AlN(10-10) fully covered with Al-NH2 and N-H groups (one NH2 per top Al, one H per top N), Sn atom (in C6H18N3Sn; bonded to 3 N, and to 2 N of the surface) of the adsorbed product of the step N-H* + Sn(NMe2)4 → N-Sn(NMe2)3* + HNMe2, 1.08 nm⁻² coverage / PBEsol ΔSCF on r2SCAN+rVV10 geometries (remark: its lab check passed, but had no case like this; its calibration, in a metal, may not carry over; the product may have lower forms) / binding energy E_b of the tin 3d5/2 level with respect to the vacuum level of the surface without adsorbates (calibrated to one measured line) 489.58 eV
α-cristobalite SiO2(101) surface with 4.9 single silanol groups per nm², Sn atom (in C5H15N2O3Sn; bonded to O and 2 N, and to O of the surface) of the adsorbed product of the step O-SnMe(NMe2)2* + O3 → O-Sn(NMe2)2(OOOMe)* (earlier: SnMe(NMe2)3 binds at O-H and loses NMe2 as HNMe2), 0.61 nm⁻² coverage / r2SCAN ΔSCF on r2SCAN+rVV10 geometries (remark: its lab check passed, but had no case like this; its calibration, in a metal, may not carry over; the product may have lower forms) / binding energy E_b of the tin 3d5/2 level with respect to the vacuum level of the surface without adsorbates (calibrated to one measured line) 493.02 eV
rutile SnO2(110) bearing terminal and bridging OH at 4.7 and 4.7 nm⁻² respectively, surface Sn atom (bonded to 5 O, and to O of the adsorbate; 1.9 Å below the adsorbate-free surface's top heavy atom) beside the adsorbed product of the step OH* + H2O2 → OOH* + H2O, 0.78 nm⁻² coverage / PBEsol ΔSCF on r2SCAN+rVV10 geometries (remark: its lab check passed, but had no case like this; its calibration, in a metal, may not carry over; the product may have lower forms) / binding energy E_b of the tin 3d5/2 level with respect to the vacuum level of the surface without adsorbates (calibrated to one measured line) 491.75 eV
clean Cu(111), Sn atom (in C6H18N3Sn; bonded to 3 N, and to 3 Cu of the surface) of reacted Sn(NMe2)4 (split into C6H18N3Sn (on Cu) and C2H6N (on Cu)), 0.67 nm⁻² coverage / RPBE ΔSCF on r2SCAN+rVV10 geometries (remark: its lab check passed, but had no case like this; its calibration, in a metal, may not carry over; other products may be lower) / E_B(Sn 3d5/2) (E_F = 0, calibrated to one experimental line) 485.39 eV